{"formula": "an O vacancy with 2 N in place of 2 O beside it near the interface of amorphous HfO2 on amorphous In2O3", "case": "1.0 Å into the amorphous HfO2 from interface 1", "xc": "hybrid DFT (HSE06)", "remark": "one site in one model; a metastable level; involves a charge at which two N have bonded as N2 or its anion; a nearby site is lower; a lower state of another sort isn't counted; the defect moves or rebonds away from this site; includes a wider rearrangement of the stack; this method missed its lab check", "transition level above valence band of amorphous In2O3 (+4/+3) [eV]": 1.45}